DFT results

Formula & Case & Method & Remark & Energy relative to the polar Pca21 phase [meV per formula unit] \\
\hline
(V, N)-codoped HfO2 in the antipolar Pbca structure (3.12% cation and 1.56% anion substitution, respectively) & stress-free, Hf31VO63N SQS supercell, one configuration & PBEsol & not checked against measurements & -14.1 \\
t-ZrO2 (space group P42/nmc) with 12.5% Nb on the cation sublattice and 3.12% compensating cation vacancies per cation site & stress-free, Zr27Nb4O64 SQS supercell, one configuration & HSE06 on r²SCAN+rVV10 geometries & the same calculation in r2SCAN+rVV10 missed its lab check & 14.5 \\
non-polar orthorhombic (Pbcn) Hf0.75Zr0.25O2 with uncompensated vacancies on 3.12% of the O sites & stress-free, Hf24Zr8O62 SQS supercell, one configuration & PBEsol & not checked against measurements & 103.1 \\
antipolar orthorhombic (Pbca) ZrO2 with Mn on 3.12% of the cation sites and compensating vacancies on 1.56% of the O sites & stress-free, one quasi-random Zr31MnO63 cell & r²SCAN+rVV10 & not checked against measurements & -10.9 \\
tetragonal (P42/nmc) HfO2 with Sr on 6.25% of the cation sites and compensating vacancies on 3.12% of the O sites & stress-free, one quasi-random Hf30Sr2O62 cell & r²SCAN+rVV10 & this method missed its lab check; the tetragonal cell is distorted, and is tetragonal only on average & -13.9 \\
Er-doped antipolar orthorhombic Pbca HfO2 with 18.8% Er on the cation sites and 4.69% charge-compensating O vacancies on the O sites & stress-free, Hf26Er6O61 SQS supercell, one configuration & PBEsol & not checked against measurements; the polar phase is strongly distorted; a more distorted form of the stress-free antipolar phase is lower & 1.4 \\
monoclinic (P21/c) ZrO2 with Al on 12.5% of the cation sites and compensating vacancies on 3.12% of the O sites & stress-free, one quasi-random Zr28Al4O62 cell & HSE06 on r²SCAN+rVV10 geometries & not checked against measurements; the polar phase is strongly distorted & -33.3 \\
Sc-doped antipolar orthorhombic Pbca Hf0.5Zr0.5O2 with 18.8% Sc on the cation sites and 4.69% charge-compensating O vacancies on the O sites & stress-free, Hf13Zr13Sc6O61 SQS supercell, one configuration & PBEsol & not checked against measurements; the polar phase is strongly distorted; a more distorted form of the stress-free polar phase is lower & -5.7 \\